r²SCAN+D3(BJ)-ATM predicts that a neutral Sn vacancy in RaB2SnO6 (space group R-3) (40-atom cell) (remark: doubtful: the cell's symmetry or starting geometry may have kept it from a lower structure) has a computed energy separation between the highest filled and lowest empty states of 0.000 eV.
DFT-PBEsol predicts that MgNiRh₂ (space group I4̄m2) has a computed E_gap of 0.00 eV.
DFT-r2SCAN predicts that Ba3SrRh4Co4Sn8 (space group I4mm) has a ΔEf of -0.33 eV atom⁻¹.
MS-B86bl predicts that an AlTi₂(100) slab (space group Pnma) (10.2 Å film) has an electron work function of 3.59 eV.
MACE-MPA-0 (machine-learned potential) gives a cobalt atom occupying a copper lattice site in Ag₂CuS₄Si (space group I4̄) (1 in 4) a substitution energy E_sub of 0.01 eV.
DFT-r2SCAN gives a neutral indium antisite on the yttrium site in CaIn₂Pt₄Y (space group P6̄m2) (32-atom cell, from the pure elements) a defect formation enthalpy ΔHf of 2.44 eV.
SOGGA11 predicts that an arsenic atom occupying a silicon lattice site (next to 4 Mo, 2 Si and 4 Ti) in Mo₂Si₅Ti₄ (space group C2/c) (1 in 20) (remark: doubtful: it includes the strain energy of another functional's geometry) has a substitution energy E_sub of 0.13 eV.
DFT (LDA) predicts that the (001) surface of AgNiO2 (space group C2/c) (5.0 Å film) has an IP of 5.35 eV.
DFT-r2SCAN gives GePt₄Sc₂Si (space group Amm2) a mean atomic volume of 16.2 A^3/atom.
DFT-r2SCAN gives CdHg₂S₃SeZn (space group Pm) an excess enthalpy over a mechanical mixture of Pm Cd₂Hg₂S₃Se and Pm Zn₂Hg₂S₃Se of 4.083 meV atom⁻¹.
DFT (LDA) predicts that neutral boron at an interstitial site in Ga₃U (space group Pm3̄m) (32-atom cell, U-rich) has a defect formation enthalpy ΔHf of 1.21 eV.
r²SCAN+rVV10 predicts that Al substituting for Fe in Fe2Co3Pt3 (space group Pmmm) (1 in 8) (remark: doubtful: it includes the strain energy of another functional's geometry) has a substitution energy E_sub of -1.16 eV.
DFT (LDA) gives Zn substituting for Mg (site 3 of 5) in Mg15Sc (space group P-6m2) (1 in 45) an electronic density of states near the Fermi level (within about 0.4 eV) of 0.504 states/eV per atom.
DFT-r2SCAN gives a sulfur atom occupying an oxygen lattice site (site 2 of 2) in BaNaO₆Ta₂ (space group C2/m) (1 in 18) a substitution energy E_sub of 3.89 eV.
DFT-HSE06 predicts that a CSc₅(112̄0) slab (space group R3̄m) (6.5 Å film) (remark: doubtful: it includes the strain energy of another functional's geometry) has a surface energy σ of 1.50 J/m^2.
DFT-r2SCAN gives F substituting for O (5-fold site) in KNbO3 (space group Amm2) (1 in 24) a lattice parameter a of 4.078 Å, a b lattice parameter of 5.631 Å, a unit-cell edge length c of 5.631 Å, a mean dopant-site bond length (CN = 2) of 2.226 Å and a change in cell volume per atom of -0.666 %.
DFT-PBEsol gives a neutral hafnium vacancy defect (3-fold site) in C₃Cr₂Hf₂ (space group R3m) (28-atom cell) (remark: doubtful) an average outward breathing displacement of the defect's nearest neighbours of 0.014 Å and a greatest distance moved by any host atom of 0.064 Å.
r²SCAN+rVV10 predicts that an AgCu₃Ni(112̄0) slab (space group R3m) (6.5 Å film) has an electronic density of states near the Fermi level (within about 0.2 eV) of 0.463 states/eV per atom, a spin polarisation near the Fermi level of -31.72 % and a largest local magnetic moment (spin contribution) of 0.919 μ_B.
EAM (force field) gives Co2AgAl4 (space group R3m) (remark: doubtful: it relaxed to a cell whose proportions differ from the given one's by over 8%) a compression modulus of 102 GPa.
MACE-MPA-0 (machine-learned potential) gives Ag₃AuLa₃ (space group Imm2) (remark: without LO-TO splitting) a top zone-centre optical mode of 144 cm-1.
HSE06+D3 predicts that a sheet of ordered SnSe₁.₅Te₀.₅ (space group Pm) (2 layers) has a computed minimum direct band gap of 0.588 eV.
r²SCAN+SOC predicts that ordered Hf₀.₂Zr₀.₈C (space group I4/mmm) has an electronic density of states near the Fermi level (within about 0.2 eV) of 0.116 states/eV per atom.
DFT-HSE06 gives a neutral phosphorus antisite on the sulfur site in Al₂Cs₂P₂S (space group C2/m) (35-atom cell) a computed largest energy gap near the Fermi level of 1.442 eV, a computed energy separation between the highest filled and lowest empty states of 1.442 eV, a total spin moment ms of the cell of 1 μ_B and a largest local magnetic moment (spin contribution) of 0.448 μ_B.
DFT-r2SCAN predicts that a sulfur atom occupying a phosphorus lattice site (8-fold site) in alpha-tungsten diphosphide (1 in 24) has an electronic density of states near the Fermi level (within about 0.4 eV) of 0.298 states/eV per atom.